Calculated properties

formula & method & remark & result \\
\hline
La$_{2}$BiO$_{2}$(101) on PtCoO$_{2}$(0001) & r²SCAN+rVV10 & - & interface separation energy 3.07 J/m^2; minimum distance across the interface d$_{min}$ 2.20 Å; contact potential difference Φ(La$_{2}$BiO$_{2}$) − Φ(PtCoO$_{2}$) -2.02 eV \\
β-AlGaO$_{3}$/β-(Al$_{x}$Ga$_{1-x}$)$_{2}$O$_{3}$ (x = 0.25) interface grown on β-Al$_{0.5}$Ga$_{1.5}$O$_{3}$(010) & a dielectric-dependent hybrid + spin-orbit coupling & this method failed a lab check: barrier for holes & valence band offset (β-AlGaO$_{3}$ relative to β-Al$_{0.5}$Ga$_{1.5}$O$_{3}$) -0.0611 eV \\